- Cu8Ge(4 1 1) in No. 139: DFT-r2SCAN specific surface energy 1.5 J/m2